Computed values

According to RPBE at r²SCAN's lattice, an aluminum substitutional (Al_Si) in diamond cubic silicon (charge -1, Td symmetry, atom: the defect's Al, with 4 Si as neighbours) has an Einstein wavenumber ν̃_E in the stiffest direction with the remaining atoms held fixed (supercell of 64 sites, one k-point) of 348 1/cm.
According to r²SCAN, a nitrogen interstitial next to a hydrogen interstitial (N_i–H_i) in 4H-silicon carbide [P63mc] (4H polytype, charge +1, Cs symmetry, atom: the defect's H, with 1 C as neighbours) has a largest wavenumber from the one-atom partial Hessian (rest of the lattice frozen) of 2895 1/cm, an Einstein wavenumber along the intermediate principal axis (all other atoms fixed) of 1473 1/cm and an Einstein wavenumber along the softest principal axis (all other atoms fixed) of 1071 1/cm.
At the HSE06 at r²SCAN's lattice level, Mg on Si's site next to N on O's site in α-quartz SiO2 [P3221] (charge -1, C1 symmetry, atom: the defect's N, with 1 Si and 1 Mg as neighbours) shows a largest wavenumber from the one-atom partial Hessian (rest of the lattice frozen) of 731 1/cm.
At the r²SCAN level, substitutional nitrogen on the oxygen site next to substitutional carbon on the oxygen site (N_O–C_O) in baddeleyite-type hafnium oxide (charge +3, at a 3-fold site of O, C1 symmetry, atom: the defect's N, with 1 C and 3 Hf as neighbours) shows a largest wavenumber from the one-atom partial Hessian (rest of the lattice frozen) of 1409 1/cm, an Einstein wavenumber along the intermediate principal axis (all other atoms fixed) of 404 1/cm and an Einstein wavenumber along the softest principal axis (all other atoms fixed) of 360 1/cm.
According to r²SCAN, a hydrogen interstitial next to substitutional carbon on the aluminum site (H_i–C_Al) in α-alumina [R-3c] (charge 0, C3 symmetry, atom: the defect's H, with 1 C as neighbours) has a largest wavenumber from the one-atom partial Hessian (rest of the lattice frozen) of 3544 1/cm, an Einstein wavenumber along the intermediate principal axis (all other atoms fixed) of 1366 1/cm and an Einstein wavenumber along the softest principal axis (all other atoms fixed) of 1365 1/cm.
At the r²SCAN level, O on N's site next to interstitial H in wurtzite GaN [P63mc] (charge 0, Cs symmetry, atom: the defect's O, with 4 Ga and 1 H as neighbours) shows a largest wavenumber from the one-atom partial Hessian (rest of the lattice frozen) of 538 1/cm, an Einstein wavenumber along the intermediate principal axis (all other atoms fixed) of 491 1/cm and an Einstein wavenumber along the softest principal axis (all other atoms fixed) of 314 1/cm.
At the RPBE at r²SCAN's lattice level, substitutional phosphorus on the silicon site next to substitutional carbon on the nitrogen site (P_Si–C_N) in β-silicon nitride (charge +1, Cs symmetry, atom: the defect's C, with 1 P and 2 Si as neighbours) shows a largest wavenumber from the one-atom partial Hessian (rest of the lattice frozen) of 914 1/cm.